{"compound": "Pb2Ni3O9", "space_group": "I23", "method": "r²SCAN", "heat of formation [eV atom⁻¹]": -0.89}
{"compound": "Rh3B7O13Br", "space_group": "F-43c", "method": "HSE", "computed band gap Eg [eV]": 3.09}
{"compound": "Ba2SiP4", "space_group": "I-42d", "method": "r²SCAN", "shear modulus of elasticity [GPa]": 31, "modulus of elasticity [GPa]": 77}
{"compound": "BaSnS3", "space_group": "Pnma", "method": "r²SCAN+rVV10", "shear modulus of elasticity [GPa]": 30, "modulus of elasticity [GPa]": 76}
{"compound": "GeV2S4", "space_group": "P21/m", "method": "r²SCAN", "cell volume per atom [Å³/atom]": 19.9}
{"compound": "WFe7C", "space_group": "I-4m2", "method": "r²SCAN", "computed band gap Eg [eV]": 0.00}
{"compound": "KTlRhMo2O3(PO4)3", "space_group": "P21/m", "method": "r²SCAN+U", "heat of formation [eV atom⁻¹]": -2.06}
{"compound": "Ti6VMn6Fe2Ga2Si", "space_group": "C2/m", "method": "r²SCAN", "bulk modulus [GPa]": 108}
{"compound": "Cs2CaTe2", "space_group": "Ibam", "system": "(010)-oriented surface", "method": "r²SCAN+rVV10", "VBM depth below vacuum [eV]": 3.92}
{"compound": "WCu3", "space_group": "P-1", "method": "r²SCAN", "computed band gap Eg [eV]": 0.00}
{"compound": "wurtzite manganese(II) oxide", "space_group": "P63mc", "system": "(10-10)-oriented surface", "method": "r²SCAN", "E_surf [J/m^2]": 0.96}
{"compound": "TbInZrS5", "space_group": "Pnma", "method": "r²SCAN", "density [g/cc]": 4.88, "signed distance to the hull of all other phases (positive above) [meV/atom]": 70}
{"compound": "CrSbO4", "space_group": "Pna21", "method": "r²SCAN+U", "site magnetic moment (max.) [μ_B]": 2.39, "saturation magnetisation μ_0M_s [T]": 0.00, "energy by which FM order is favored over the best competing order [meV per magnetic atom]": -7}
{"compound": "YPt2B2C", "space_group": "I4/mmm", "method": "r²SCAN", "density [g/cc]": 11.04, "signed distance to the hull of all other phases (positive above) [meV/atom]": 63, "cohesive energy of the solid [eV atom⁻¹]": 6.59, "DOS(EF) [per eV per atom]": 0.37}
{"compound": "ZrSnS4", "space_group": "P-3m1", "method": "r²SCAN+rVV10", "computed smallest valence-to-conduction band separation at the same k-point [eV]": 1.93}
{"compound": "Nd2Tb4O8(O2)", "space_group": "C2/m", "method": "r²SCAN", "cell volume per atom [Å³/atom]": 14.1}
{"compound": "V2SiO6", "space_group": "P21/c", "method": "r²SCAN+U", "site magnetic moment (max.) [μ_B]": 0.76, "saturation magnetisation μ_0M_s [T]": 0.12, "energy by which FM order is favored over the best competing order [meV per magnetic atom]": -6.5}
{"compound": "CdZn4O5", "space_group": "Cmc21", "method": "r²SCAN", "density [g/cc]": 6.00, "signed distance to the hull of all other phases (positive above) [meV/atom]": 20, "cohesive energy of the solid [eV atom⁻¹]": 3.66}
{"compound": "CdTe", "space_group": "Pbca", "experimental value": "CdTe (ZnS type, F-43m): formation enthalpy -24.33 kcal/mol, or -0.5275 eV/atom (298 K)", "method": "r²SCAN", "heat of formation [eV atom⁻¹]": -0.54}
{"compound": "Cu2AgP2", "space_group": "I4/mmm", "method": "r²SCAN+rVV10", "heat of formation [eV atom⁻¹]": 0.04}
{"compound": "Al3B2", "space_group": "C2/m", "method": "r²SCAN", "density [g/cc]": 2.66, "signed distance to the hull of all other phases (positive above) [meV/atom]": 36, "cohesive energy of the solid [eV atom⁻¹]": 4.63, "DOS(EF) [per eV per atom]": 0.08}
{"compound": "Ba3Ni3As4", "space_group": "C2/c", "method": "r²SCAN", "magnetic moment [Bohr magnetons per atom]": 0.00}
{"compound": "Pd5Hg3Cd5S3", "space_group": "Pmmm", "method": "r²SCAN+rVV10", "heat of formation [eV atom⁻¹]": -0.35}
{"compound": "Cr2Mo3N6", "space_group": "Cm", "method": "r²SCAN", "shear modulus of elasticity [GPa]": 197, "modulus of elasticity [GPa]": 478}